PBEsol run on Ge4 Nb1 Ti1 (space group F222, orthorhombic) finished: ΔE_f = -0.49 eV per atom
PBE+D3(BJ) run on SnGeS2Se2 (space group Pm), sheet, 1 layer finished: energy of cleavage = 0.35 J m⁻²